[SevenNet-l3i5 (machine-learned potential)] GaGe2Sb (I-42d): volume = 26.8 Å³/atom
[r2SCAN] ordered Ca2AsBr0.5I0.5 (R-3m), sheared by +1.5% between the [11-20] and [1-100] axes: energy relative to the unstrained cell = 0.539 meV/atom, shear stress = 0.388 GPa
[optB88-vdW] Sc6Co3In2Ga (Cmmm): density of states within about 0.4 eV of the Fermi level = 0.596 states/eV per atom, spin polarisation near the Fermi level = 1.95 %, largest spin moment on one atom = 0.755 μB
[HSE06] Bi12SnO20 (I23), under uniaxial strain of -1.2% in the [111] direction: volume = 16.4 Å³/atom
[LDA] Ti4BN3 (Pm-3m) (remark: without LO-TO splitting): top optical phonon = 680 cm-1
[r2SCAN+rVV10] MgCoSb (F-43m): density of states within about 0.4 eV of the Fermi level = 0.870 states/eV per atom
[PBEsol] LaNi (R-3m): energy of formation = -0.24 eV/atom; vs measured: LaNi (CrB type, Cmcm): formation enthalpy = -49.6 kJ/mol
[r2SCAN] Mg2Pd (I4/mcm): Drude plasma energy (mean over directions) = 4.610 eV, Drude plasma energy (in the basal plane) = 5.059 eV, Drude plasma energy (along c) = 3.546 eV, resistivity times mean free path, ρλ (mean over directions) = 19.15 10⁻¹⁶ Ω m², resistivity times mean free path, ρλ (in the basal plane) = 16.09 10⁻¹⁶ Ω m², resistivity times mean free path, ρλ (along c) = 30.92 10⁻¹⁶ Ω m²
[LDA] Mg6S5Se (C2/m): theoretical smallest direct gap = 2.434 eV
[PBEsol+DMFT] Sc2CoGa (P4/mmm): largest lasting moment of a d shell in the paramagnet = 0.421 μB, largest instantaneous moment of a d shell = 1.482 μB, mass enhancement of the quasiparticles = 1.517
[PBEsol] ordered Ga0.4Al0.6Sb (C2): transverse speed of sound in a polycrystal = 2.504 km/s, elastic Debye temperature = 269.7 K
[PBEsol] ordered Mg0.75Cd0.25S0.25Se0.25Te0.5 (Cm): static permittivity = 8.5
[PET-OMat-S (machine-learned potential)] WPdPt (Cmcm) (remark: without LO-TO splitting): top optical phonon = 229 cm-1
[MACE-MPA-0 (machine-learned potential)] Pb2HfSe4 (I4/mmm): volume = 29.1 Å³/atom
[MACE-MPA-0+D3(BJ) (machine-learned potential)] ordered RbCuS0.5Se0.5 (Amm2) (remark: without LO-TO splitting): top optical phonon = 402 cm-1
[SCAN] ordered LiAlTe0.5Se1.5 (C2): volume = 24.7 Å³/atom
[PBEsol] Sr2AuP (R-3m): volume = 30.1 Å³/atom
[HSE06] Y3ScAu4 (P4/mmm): theoretical band gap = 0.00 eV
[r2SCAN] TiAuAl (P-6m2): phonon-limited resistivity at 300 K = 35.1 μΩ cm
[PBEsol] LaCu2In3 (P6/mmm) (remark: without LO-TO splitting): top optical phonon = 218 cm-1
[r2SCAN] LiSr2AgAs2 (P-6m2), lattice fixed to that of LiSr2AgP2: mean distance to the nearest neighbour = 2.773 Å, mean distance from the As site to its 3 nearest neighbours = 2.535 Å
[HSE06+BSE] LiScSn2O6 (R3), +2.4% uniaxial strain along [0001]: refractive index at 589 nm with excitons = 2.059
[PBEsol] Cs2HgPbCl6 (Fm-3m): volume = 32.1 Å³/atom
[CHGNet 0.3.0 (machine-learned potential)] Mn2CoAl (F-43m), sheared by +3% between the [110] and [001] axes: energy relative to the unstrained cell = 2.245 meV/atom, shear stress = 1.821 GPa
[HSE06] ordered In0.75Ga0.25As0.75Sb0.25 (Pm): volume = 28.7 Å³/atom
[r2SCAN] La2PtAg3 (Pmm2): lattice constant a = 3.739 Å, lattice constant b = 4.790 Å, lattice constant c = 8.122 Å, density = 9.092 g/cm³, mean distance to the nearest neighbour = 2.857 Å, mean distance from Ag to its 3 nearest neighbours = 2.729 Å
[HSE06] Sr2Ni3 (P-3m1): lowest optical phonon at the zone centre (negative if imaginary) = 47.69 cm⁻¹
[HSE06] SnTaNbO6 (Cm), +1% biaxial strain in the (001) plane, other dimensions held (remark: doubtful: a control may not isolate what it is meant to, or may not be quite as described): theoretical band gap = 3.38 eV
[HSE06] Ca3AlO (Pm-3m), under uniaxial strain of -0.5% in the [110] direction: theoretical band gap = 0.00 eV
[r2SCAN] Ta2TiWC2 (P3m1): volume = 13.2 Å³/atom
[GW (G₀W₀@r2SCAN)] Mg5ZnTe6 (P31m): theoretical band gap = 3.75 eV
[PBEsol] SrCdOSe (P6_3mc): lowest optical phonon at the zone centre (negative if imaginary) = 44.85 cm⁻¹, mean electronic relative permittivity = 5.592, long-wavelength refractive index (mean over directions) = 2.365